DFT results

HfZr2S3Se3 in R3, sheet, 1 layer
functional: HSE06+D3
remark: doubtful
ionization potential (IP): 6.46 eV

monoclinic Pb6S2SeTe3 in C2, neutral antisite Se on the S sublattice (site 1 of 2), 36-atom cell, from the pure elements
functional: MACE-MPA-0 (machine-learned potential)
energy of formation: -0.16 eV

tetragonal Ti4Fe3Pd in P4/mmm
functional: BEEF-vdW
DOS within ~0.4 eV of E_F: 0.863 states/eV per atom
spin polarization around the Fermi energy: 20.61 %
largest atomic spin magnetic moment: 0.659 μ_B

monoclinic PdNi2AuIn6 in Pm
functional: SCAN
remark: doubtful: it includes the strain energy of another functional's geometry
enthalpy of formation: -0.29 eV per atom

double perovskite LiLa2RuO6, neutral antisite Li on the La sublattice, 40-atom cell
functional: HISS
remark: not the ground state
computed energy of the lowest unoccupied state relative to the highest occupied state: 0.749 eV
cell spin magnetic moment: 10 μ_B
largest atomic spin magnetic moment: 1.905 μ_B

orthorhombic CuSbS(010) slab in Pnma, 4.0 Å film
functional: r2SCAN+D3(BJ)
E_surf: 0.53 J m⁻²

orthorhombic TiV6Mo5(010) slab in Cmmm, 6.5 Å film
functional: DFT-r2SCAN
⟨d_NN⟩: 2.601 Å
vertical distance between the film's topmost and bottommost nuclei: 4.322 Å
shortest interatomic distance d_min: 2.583 Å

trigonal ordered Ge0.3125Si0.6875 in P3m1, neutral Ge vacancy (site 2 of 5), 64-atom cell, Si-rich
functional: AM05
remark: doubtful: it includes the strain energy of another functional's geometry
energy of formation: 2.51 eV

orthorhombic MgHg2SSe2 in Cmc21
functional: DFT-PBEsol
lowest zone-centre optic mode frequency (negative when imaginary): 23.64 cm^-1

Ga4PBi2Sb in P-42m
functional: PBEsol+D3(BJ)
V/N: 26.8 Å^3/atom

hexagonal Sc3Zr in P63/mmc
functional: DFT (LDA)
DOS within ~0.2 eV of E_F: 1.902 states/eV per atom

tetragonal La2Sb(101) slab in P4/nmm, 4.1 Å film
functional: DFT-r2SCAN
E_surf: 0.94 J m⁻²

tetragonal Cs3PtO4 in I4/mmm
functional: DFT-r2SCAN
DOS within ~0.4 eV of E_F: 0.938 states/eV per atom

tetragonal Mg3Pd4Al in I4/mmm, neutral Mg vacancy (14-fold site), 32-atom cell, from the pure elements
functional: DFT-r2SCAN
energy of formation: 2.12 eV

tetragonal ordered Mg0.5Hg0.5SiP2 in I-4, Ag dopant on a Mg site, 1 in 8
functional: PET-OMat-S (machine-learned potential)
substitutional energy: 1.52 eV

Pt3Al in P4/mbm, Rh substituting for Al, 1 in 8
functional: BLYP
DOS within ~0.4 eV of E_F: 0.811 states/eV per atom

tetragonal Ta5Ga3 in I4/mcm
functional: DFT-HSE06
computed E_gap: 0.00 eV

monoclinic RuCu5(100) slab in C2/m, 3.8 Å film
functional: DFT-r2SCAN
DOS within ~0.2 eV of E_F: 0.825 states/eV per atom

tetragonal Be2Zn3SSe4(100) slab in I-4m2, 5.7 Å film
functional: r2SCAN+rVV10
E_surf: 0.62 J m⁻²

monoclinic K2SnBr4(110) slab in C2/m, 8.1 Å film
functional: PET-OMat-S (machine-learned potential)
E_surf: 0.07 J m⁻²

monoclinic WAlO4 in C2/m
functional: DFT-HSE06
computed maximum bandgap in the neighbourhood of the Fermi energy: 2.341 eV
computed energy of the lowest unoccupied state relative to the highest occupied state: 2.341 eV

monoclinic ordered Sn0.5Ge0.5Se0.375S0.125Te0.5 in Cm
functional: r2SCAN+rVV10
hole effective mass m_h* harmonically averaged over directions: 0.249 m₀
energy of mixing ΔE_mix (reference states: SnGeSTe and SnGeSeTe, both in space group Pm): 2.572 meV per atom

tetragonal InSbTe2 in P4/mmm, neutral Sb vacancy, 32-atom cell, from the pure elements
functional: OFR2
remark: doubtful: it includes the strain energy of another functional's geometry
energy of formation: -0.07 eV

Fe13Ge3 in Pm-3m, Be substituting for Fe (site 1 of 4), 1 in 26
functional: DFT-r2SCAN
unit-cell parameter a: 5.746 Å
mean distance between the dopant and its 8 nearest neighbours: 2.424 Å
relative change in volume per atom: -0.915 %

tetragonal Y2Sc4Sn3O2(101) slab in I4/mmm, 4.3 Å film
functional: MACE-MPA-0 (machine-learned potential)
E_surf: 1.01 J m⁻²

tetragonal manganese(II) dicyanamide in P42/mnm, B dopant on a C site, 6.25% B
functional: vdW-DF2
remark: not the ground state
cell spin magnetic moment: 19 μ_B
largest atomic spin magnetic moment: 4.432 μ_B

orthorhombic PtAl3(100) slab in Pnma, 3.4 Å film
functional: DFT-r2SCAN
remark: doubtful
E_surf: 1.15 J m⁻²

tetragonal YRhAu2 in I-4m2
functional: DFT-PBEsol
DOS within ~0.2 eV of E_F: 0.391 states/eV per atom
⟨v_F⟩: 5.093 10⁵ m/s
Hill shear modulus: 55.33 GPa
VRH-averaged elastic modulus E: 147.6 GPa
elastic stiffness constant C11: 194.2 GPa
elastic stiffness constant C12: 123.9 GPa

tetragonal Rh4CoNi4(110) slab in I4/mmm, 10.8 Å film
functional: DFT-r2SCAN
magnetic moment per atom: 1.04 μB per atom

monoclinic YPd4Zn8 in C2/m, neutral antisite Y on the Pd sublattice, 26-atom cell
functional: HSE03
DOS within ~0.4 eV of E_F: 0.372 states/eV per atom

tetragonal USbTe in P4/nmm, neutral Sb vacancy, 24-atom cell
functional: DFT-PBEsol
remark: doubtful
cell spin magnetic moment: 21.01 μ_B

trigonal ordered InP0.25As0.25Sb0.5(11-20) slab in P3m1, 8.8 Å film
functional: DFT-r2SCAN
ionization potential (IP): 5.12 eV